Computed values

Q: What does HISS give for Pt5InGe (P4/mmm)?
A: The compression modulus is 222 GPa.

Q: What does SevenNet-0 (machine-learned potential) give for In4SiO8 (C2/m)?
A: The compression modulus is 101 GPa.

Q: What does AM05 give for Rb2MgH4 (I4/mmm) (with the lattice vectors of Cs2MgH4)?
A: The compression modulus is 8 GPa.

Q: What does vdW-DF2 give for MgLaYAl (P-43m)?
A: The compression modulus is 43 GPa.

Q: What does DFT-PBEsol give for Lu2SnSe (R-3m)?
A: The compression modulus is 67 GPa.

Q: What does DFT-r2SCAN give for ScPtCuSn (F-43m)?
A: The compression modulus is 138 GPa.

Q: What does PET-OMat-S (machine-learned potential) give for Au2InBi (Pmmm)?
A: The compression modulus is 58 GPa.

Q: What does DFT-HSE06 give for Nb8Pb (I4/mmm)?
A: The compression modulus is 167 GPa.

Task: estimate the DFT-PBEsol result for Cd2HgS3 (P3m1).
Answer: compression modulus 61 GPa

Task: estimate the DFT-PBEsol result for HfRh4Cu2Si (P4/mmm).
Answer: compression modulus 228 GPa

Q: What does SevenNet-l3i5 (machine-learned potential) give for SrTl2As2 (R-3m)?
A: The compression modulus is 27 GPa.

Task: estimate the rev-vdW-DF2 result for Hf3S5Te (P31m).
Answer: compression modulus 32 GPa

Q: What does rev-vdW-DF2 give for SnAs4Se7 (P-3m1)?
A: The compression modulus is 44 GPa.

Task: estimate the PET-OMat-S (machine-learned potential) result for Au4In3Sb (Cmmm).
Answer: compression modulus 68 GPa

Q: What does vdW-DF2 give for iron diboride (P6/mmm) (with the lattice vectors of AlB2)?
A: The compression modulus is 118 GPa.

Q: What does DFT-r2SCAN give for La3Si2C2 (I4/mmm)?
A: The compression modulus is 77 GPa.

Task: estimate the PET-OMat-S (machine-learned potential) result for InAl4P4As (R3m).
Answer: compression modulus 74 GPa

Task: estimate the PET-MAD-S 1.6 (machine-learned potential) result for In4Ga2Sb3As3 (P-4m2).
Answer: compression modulus 51 GPa

Task: estimate the MACE-MPA-0 (machine-learned potential) result for Y3TaSe7 (Cmcm).
Answer: compression modulus 52 GPa

Q: What does PET-OMat-S (machine-learned potential) give for Ni6AlTe2 (I4mm)?
A: The compression modulus is 116 GPa.

Q: What does PET-OMat-S (machine-learned potential) give for MoAgCl6 (R-3)?
A: The compression modulus is 14 GPa.

Task: estimate the DFT-r2SCAN result for AgScS2 (P3m1).
Answer: compression modulus 74 GPa

Task: estimate the SevenNet-l3i5 (machine-learned potential) result for Sc2Pt8Bi (P4/mmm).
Answer: compression modulus 138 GPa

Q: What does PET-OMAD-S (machine-learned potential) give for Ta2NbW5 (Cmmm)?
A: The compression modulus is 245 GPa.